At the DFT (r2SCAN) level, SrRhAg (Imma) shows an ε1 at 633 nm of -1.0 and an ε″(633 nm) of 17.

At the DFT (r2SCAN) level, tetragonal LaPt2Ga2 (I4/mmm, no. 139) shows an ε1 at 633 nm of -5.5 and an ε″(633 nm) of 12.

At the DFT (r2SCAN) level, La6Ag5In (Cmmm) shows an ε1 at 633 nm of -4.3 and an ε″(633 nm) of 14.

At the DFT (r2SCAN) level, hexagonal Gd2RuAl3 (P6_3/mmc, no. 194) shows an ε1 at 633 nm of 3.1 and an ε″(633 nm) of 24.

According to DFT (r2SCAN), Pd3Au4Zn2 (C2/m) has an ε1 at 633 nm of -7.9 and an ε″(633 nm) of 17.

At the DFT (r2SCAN) level, cubic MgAuGa (F-43m, no. 216) shows an ε1 at 633 nm of -18 and an ε″(633 nm) of 6.6.

At the DFT (r2SCAN) level, orthorhombic NaHg (Cmcm, no. 63) shows an ε1 at 633 nm of -8.5 and an ε″(633 nm) of 3.2.

At the DFT (r2SCAN) level, Hf2ZrZn3 (P4/mmm) shows an ε1 at 633 nm of 6.6 and an ε″(633 nm) of 27.

At the DFT (r2SCAN) level, tetragonal ordered In0.5Ga2.5Sn2 (P4/mmm, no. 123) shows an ε1 at 633 nm of -43 and an ε″(633 nm) of 20.

At the DFT (r2SCAN) level, monoclinic RhAu2Zn6 (C2/m, no. 12) shows an ε1 at 633 nm of -2.3 and an ε″(633 nm) of 20.

According to r2SCAN+rVV10, BiSb3 (R-3m) has an ε1 at 633 nm of -2.7 and an ε″(633 nm) of 46.

According to DFT (r2SCAN), LaY2Pd2AgIn3 (Amm2) has an ε1 at 633 nm of 0.20 and an ε″(633 nm) of 20.